{"formula": "tetragonal ordered W₀.₅Mo₀.₅Ge₀.₅Si₁.₅", "sg": "P4mm", "xc": "PBEsol", "mean density of states in a window of roughly ±0.4 eV centred on E_F [states/eV per atom]": 0.166}
{"formula": "orthorhombic Ir-Cu-Al compound IrCuAl₂", "sg": "Cmme", "case": "V(Cu)⁰, 32-atom host supercell", "xc": "r2SCAN", "mean density of states in a window of roughly ±0.4 eV centred on E_F [states/eV per atom]": 0.077}
{"formula": "cubic manganese cobalt boride Mn₂Co₂₁B₆", "sg": "Fm-3m", "xc": "LDA", "mean density of states in a window of roughly ±0.4 eV centred on E_F [states/eV per atom]": 1.284, "spin polarization near the Fermi level [%]": -10.57, "maximum local spin moment [μB]": 2.011}
{"formula": "tetragonal yttrium rhodium silicide YRh₂Si₂", "sg": "I4/mmm", "case": "Au(Rh), 1 out of 10", "xc": "r2SCAN", "mean density of states in a window of roughly ±0.4 eV centred on E_F [states/eV per atom]": 0.442}
{"formula": "orthorhombic ordered NiGe₀.₅Si₀.₅", "sg": "Pmc2₁", "case": "Co(Si), 12.5% Co-doped", "xc": "r2SCAN", "mean density of states in a window of roughly ±0.4 eV centred on E_F [states/eV per atom]": 0.301, "spin polarization near the Fermi level [%]": -7.13, "total magnetization of the cell [μB]": 2.152, "maximum local spin moment [μB]": 1.951}
{"formula": "Ge2Si3C3Sn2", "sg": "P3m1", "xc": "PBE+D3", "mean density of states in a window of roughly ±0.4 eV centred on E_F [states/eV per atom]": 0.085}
{"formula": "tetragonal potassium copper molybdenum nitride KCuMoN₂", "sg": "P-4m2", "xc": "r2SCAN+rVV10", "mean density of states in a window of roughly ±0.4 eV centred on E_F [states/eV per atom]": 0.520}
{"formula": "cubic Y-Cu-Zn compound YCuZn₂", "sg": "Fm-3m", "xc": "WC", "mean density of states in a window of roughly ±0.4 eV centred on E_F [states/eV per atom]": 0.391}
{"formula": "rhombohedral NbTaCN", "sg": "R3m", "case": "W(Nb), 1 out of 7", "xc": "PBE", "mean density of states in a window of roughly ±0.4 eV centred on E_F [states/eV per atom]": 0.292}
{"formula": "monoclinic BaBiO3", "sg": "C2/m", "case": "N substituting for O (3-fold site), 4.17% N", "xc": "PBE", "mean density of states in a window of roughly ±0.4 eV centred on E_F [states/eV per atom]": 0.142}
{"formula": "triclinic Ti₄Hf₂C₃N₃", "sg": "P1", "xc": "PBEsol", "mean density of states in a window of roughly ±0.4 eV centred on E_F [states/eV per atom]": 0.293}
{"formula": "IrRhCu6", "sg": "P-6m2", "case": "neutral Cu vacancy (site 2 of 2), 24-atom cell", "xc": "PBEsol", "mean density of states in a window of roughly ±0.4 eV centred on E_F [states/eV per atom]": 0.858}
{"formula": "tetragonal molybdenum hydride MoH", "sg": "P4₂/mmc", "xc": "r2SCAN", "mean density of states in a window of roughly ±0.4 eV centred on E_F [states/eV per atom]": 0.523}
{"formula": "tetragonal lanthanum silver antimonide LaAgSb₂", "sg": "P4/nmm", "case": "V(Sb)⁰ (4-fold site), 32-atom host supercell", "xc": "r2SCAN", "remark": "doubtful", "mean density of states in a window of roughly ±0.4 eV centred on E_F [states/eV per atom]": 0.208}
{"formula": "Hf2WTiC4", "sg": "C2/m", "xc": "r2SCAN", "mean density of states in a window of roughly ±0.4 eV centred on E_F [states/eV per atom]": 0.285}
{"formula": "monoclinic ordered Hf₀.₅Zr₀.₂₅Ti₀.₂₅N", "sg": "P2/m", "case": "O(N) (next to 3 Hf, 2 Ti and 1 Zr), 25% O-doped", "xc": "PBE", "mean density of states in a window of roughly ±0.4 eV centred on E_F [states/eV per atom]": 0.362}